formula & space group & system & functional & remark & result \\
\hline
orthorhombic RuIrCu2Al8 & C222 & neutral copper-on-aluminum antisite (next to 11 Al, 2 Cu and 2 Ru), 36-atom cell & r²SCAN+SOC & - & density of states N(E) averaged over approximately E_F ± 0.4 eV 0.344 states/eV per atom \\
rhombohedral Sr2PdZn & R3m & neutral zinc self-interstitial, 28-atom cell & vdW-DF2 & - & density of states N(E) averaged over approximately E_F ± 0.4 eV 0.639 states/eV per atom \\
hexagonal HfZrMoN3 & P63mc & oxygen replacing nitrogen (next to 3 Hf and 3 Mo), 1 in 24 & SOGGA & - & density of states N(E) averaged over approximately E_F ± 0.4 eV 0.424 states/eV per atom \\
tetragonal HfCoIn5 & P4/mmm & neutral indium monovacancy (12-fold site), 28-atom cell & r2SCAN meta-GGA & - & density of states N(E) averaged over approximately E_F ± 0.4 eV 0.423 states/eV per atom \\
Hf2TiCrN4 & I-4m2 & W substituting for Cr, 1 in 4 & r²SCAN+rVV10 & - & density of states N(E) averaged over approximately E_F ± 0.4 eV 0.381 states/eV per atom; spin polarization near the Fermi level 15.45 %; highest spin moment of any atom 2.800 μ_B \\
hexagonal Nb4AlC2As & P-6m2 & - & GGA-PBEsol & - & density of states N(E) averaged over approximately E_F ± 0.4 eV 0.370 states/eV per atom \\
orthorhombic Ba4Ag3Ga & Pmm2 & - & BLYP & - & density of states N(E) averaged over approximately E_F ± 0.4 eV 0.776 states/eV per atom \\
tetragonal Sr3Ir4Sn4 & I-42m & neutral strontium monovacancy, 33-atom cell & HISS & - & density of states N(E) averaged over approximately E_F ± 0.4 eV 0.421 states/eV per atom \\
tetragonal AgGaSn2 & P4/mmm & germanium replacing tin, 12.5% Ge & TM & doubtful & density of states N(E) averaged over approximately E_F ± 0.4 eV 0.359 states/eV per atom \\
monoclinic Mn6N & C2/m & neutral nitrogen monovacancy, 28-atom cell & GGA-PBEsol & - & density of states N(E) averaged over approximately E_F ± 0.4 eV 1.173 states/eV per atom \\
monoclinic Fe5Co7Pt2 & C2/m & neutral iron-on-cobalt antisite (next to 6 Co, 7 Fe and 1 Pt), 28-atom cell & MS1 & - & density of states N(E) averaged over approximately E_F ± 0.4 eV 0.572 states/eV per atom; spin polarization near the Fermi level -48.34 %; M_tot per cell 57.17 μ_B; highest spin moment of any atom 2.973 μ_B \\
NaIn3 & Pm-3m & - & HSE06 hybrid DFT & doubtful & density of states N(E) averaged over approximately E_F ± 0.4 eV 0.352 states/eV per atom \\